Computed values

r²SCAN predicts that orthorhombic Cu3PdLa2 (Fmmm, #69) has an interband ε2 (3 eV) of 11 and an interband ε2 (5 eV) of 5.5.
r²SCAN+U predicts that AcMn3Cr4O12 (Im-3) has a mean Bader charge (Mn) of 1.81 e, a mean Bader charge (Cr) of 1.88 e, a mean Bader charge (Ac) of 2.26 e and a mean Bader charge (O) of -1.27 e.
HSE gives Li4GaOsO6 (C2) a calculated band gap of 2.7 eV.
r²SCAN predicts that La6C3F2 (C2/m) has an electrons outside the atoms per formula unit of 0.07.
r²SCAN+rVV10 predicts that rhombohedral LiBr3 (R-3m, #166) has an energy of formation of -0.8 eV per atom.
r²SCAN predicts that tetragonal Ag6SrSb2 (P4/mmm, #123) has an elastic constant (C11) of 95.1 GPa, an elastic constant (C12) of 18.4 GPa, an elastic constant (C13) of 59.9 GPa, an elastic constant (C33) of 85.2 GPa, an elastic constant (C44) of 12.3 GPa and an elastic constant (C66) of 6.9 GPa.
r²SCAN+rVV10 gives monoclinic HfSrTe3 (C2, #5) a mean Bader charge (Sr) of 1.47 e, a mean Bader charge (Hf) of 1.89 e and a mean Bader charge (Te) of -1.12 e.
r²SCAN + spin-orbit coupling predicts that orthorhombic SnK4O3 (Pbca, #61) has a valence spin splitting of 0.00 meV, a valence spin splitting coefficient α of 0.00 eV Å, a conduction spin splitting of 0.00 meV and a conduction spin splitting coefficient α of 0.00 eV Å.
r²SCAN gives tetragonal SnAu2Ca3 (P4/mmm, #123) a plasma frequency of 5.88 eV, a rms Fermi velocity of 8.73 ×10⁵ m/s, a resistivity times mean free path of 13.1 ×10⁻¹⁶ Ω m², a lowest plasma frequency of 4.28 eV, a highest plasma frequency of 6.53 eV and a resistivity times mean free path along best axis of 10.4 ×10⁻¹⁶ Ω m².
r²SCAN predicts that orthorhombic dimolybdenum carbide has an interband ε2 (0.5 eV) of 84, an interband ε2 (0.75 eV) of 66, an interband ε2 (1 eV) of 59, an interband ε2 (1.25 eV) of 42, an interband ε2 (1.5 eV) of 27 and an interband ε2 (2 eV) of 25.
HSE gives NaCrHf2F11 (P-1) a sizes of the largest moments within atomic spheres (Cr) of 3.15 μB.
r²SCAN predicts that tetragonal Mg2CaSr2 (P4/mbm, #127) has a nearest neighbours (Mg–Mg) of 3.14 Å, a nearest neighbours (Ca–Mg) of 3.59 Å and a nearest neighbours (Sr–Mg) of 3.61 Å.
r²SCAN predicts that rhombohedral Ir3La2Si (R-3m, #166) has a volume of 19 Å³ per atom.
r²SCAN+rVV10 gives monoclinic C10H8CoN2S2 (C2/c, #15) a bulk modulus of 15 GPa.
r²SCAN gives tetragonal ScCuBa2O4 (P4/mmm, #123) a bulk over shear modulus of 2.51, a longitudinal sound speed of 5.22 km/s, a transverse sound speed of 2.66 km/s, a mean sound speed of 2.98 km/s, a Debye temperature of 346 K and a minimum lattice thermal conductivity of 0.89 W/(m K).
r²SCAN+rVV10 shifted to the HSE06 gap gives PtICl3 (C2/m) a refractive index at 589 nm (at 7° from c) of 2.94, a refractive index at 589 nm (nearly perpendicular to the bc plane) of 3.85 and a refractive index at 589 nm (along b) of 3.97.